DFT results

| Compound | Symmetry | System | Theory | Result |
|---|---|---|---|---|
| CsCl-type MnNi | - | - | PBE | elastic constant C12 144.5 GPa; elastic constant C44 104.7 GPa; largest spin moment on one atom 3.547 μB; Poisson's ratio (Hill average) 0.381 |
| NbW₃S₇Se | Pm, #6 | biaxially strained by -1% in the (001) plane | PBE+D3(BJ) | longest distance from W to its first shell of neighbours 2.534 Å; strain normal to the (001) plane 0.289 % |
| TaNbC | Pm | - | PBE | volume 14.1 Å³ per atom |
| Ti₃W₃Ir₂ | Pmm2, #25 | under biaxial strain of +2.4% in the (001) plane, other dimensions fixed | PBEsol | density of states within about 0.2 eV of the Fermi level 0.651 states/eV per atom; energy relative to the unstrained cell 32.13 meV/atom; mean in-plane stress, positive in tension 13.66 GPa |